DFT results

TaRuAu (I4mm) was studied in r²SCAN, where its enthalpy of formation equals -0.22 eV per atom.

A substitutional Sb impurity at the Si site (Sb_{Si}) (site 3 of 4) in monoclinic SnSi2N4 (Pm) (substituted fraction x = 1/8) was studied in PET-OMat-S (machine-learned potential), where its substitutional energy equals 5.74 eV.

Within HSE06, a neutral vacancy on the Cu sublattice (V_{Cu}) in rhombohedral AlCuCaBa (R3m) (simulation box of 28 atoms) is found to have an electronic density of states near the Fermi level (within about 0.4 eV) of 0.772 states/eV per atom.

a trigonal Zn2Ni2Ge(10-10) slab (P-3m1) (10.2 Å slab) was studied in PBEsol, where its electronic density of states near the Fermi level (within about 0.2 eV) equals 0.437 states/eV per atom.